Computed values

MgCdGe2P4 [I-4] was studied in PBEsol, where its static refractive index n(0) averaged over directions equals 3.335. Within PET-OMat-S (machine-learned potential), Zn2W2Nb3Ta [I4mm] is found to have a G_VRH of 73.43 GPa, a Hill Young's modulus EH of 193.4 GPa, a max. Γ phonon freq. (computed cell) of 228.2 1/cm, a ΔE_mix vs. P4/mmm Nb2WZn and P4/mmm Ta2WZn of 0.692 meV atom⁻¹, a νH of 0.317 and a polycrystalline longitudinal sound velocity of 4.810 km/s.